Ga3BP3Sb [P3m1, #156] by HSE => cell volume per atom 20 Å³/atom
zirconium tantalum nickel silicide ZrTaNiSi3 [Amm2, #38] by r²SCAN (remark: without LO-TO splitting) => maximum zone-center phonon frequency (no LO-TO splitting) 393 cm^-1
Ti-V-Mo compound Ti2VMo2 [R-3m, #166] by GGA-PBEsol => ρ(300 K) 44 micro-ohm cm
Zr3As4 [I-43d] by rSCAN => density of states N(E) averaged over approximately E_F ± 0.4 eV 0.214 states/eV per atom
molybdenum titanium carbide Mo3TiC4 [Cmmm, #65] by r²SCAN => formation energy -0.2 eV per atom
Sn4Ge7Si [P3m1] by GGA-PBEsol => bulk elastic modulus 56 GPa
Ca2RhNiZn [Cm] by SOGGA11 => cell volume per atom 22 Å³/atom
AlB2-type NbB2 [P6/mmm, #191] by rVV10 => cell volume per atom 9 Å³/atom